F on S's site next to Re on Mo's site in 2H-MoS2 (space group P63/mmc) (2H polytype, at the measured lattice, charge 0) was studied in r2SCAN meta-GGA (remark: such values missed their lab check, which had only other elements), where its initial-state ΔBE(S 2p) vs. defect-free crystal (single atom at r = 2.3 Å from defect center) equals 0.17 eV, its initial-state Mo 3d core-level binding-energy shift relative to the perfect crystal, averaged over 2 atoms 2.3 Å from the defect center equals 0.28 eV, its initial-state S 2p core-level binding-energy shift relative to the perfect crystal, averaged over 2 atoms 2.6 Å from the defect center equals 0.10 eV, its initial-state ΔBE(S 2p) vs. defect-free crystal (single atom at r = 3.3 Å from defect center) equals -0.04 eV, its initial-state Mo 3d core-level binding-energy shift relative to the perfect crystal, averaged over 2 atoms 3.4 Å from the defect center equals 0.01 eV and its initial-state S 2p core-level binding-energy shift relative to the perfect crystal, averaged over 2 atoms 3.5 Å from the defect center equals 0.08 eV.